First-principles data

| formula | space group | lab value | theory | lattice constant a [Å] | density ρ [g cm⁻³] | mean distance to the closest neighbouring atom [Å] |
|---|---|---|---|---|---|---|
| Ti₃AlC | Pm-3m, No. 221 | a = 4.16 Å (perovskite) | PBEsol | 4.141 | 4.271 | 2.242 |